Simulation summary

compound & system & method & remark & change in adsorption energy from the clean surface (positive if weaker) [eV] \\
\hline
MoCp(CO)2(NO) adsorbed on Mo(110) precovered with 11.4 O per nm² & supercell area of 1.75 nm² & r2SCAN+rVV10//rev-vdW-DF2 & the same calculation in rev-vdW-DF2 missed its lab check on clean surfaces; the layer rearranges into a higher form than its reference, and a lower one may exist; an adsorbed state may be short-lived; it may split as it lands; the layer has a lower arrangement that the search missed & 3.19 \\
Ru(dmpd)2 adsorbed on Ru(0001) precovered with 7.5 NH per nm² & 1.59 nm² cell, dmpd: 2,4-dimethylpentadienyl & r2SCAN+rVV10//rev-vdW-DF2 & the same calculation in rev-vdW-DF2 missed its lab check on clean surfaces; it binds differently on the clean surface & 0.99 \\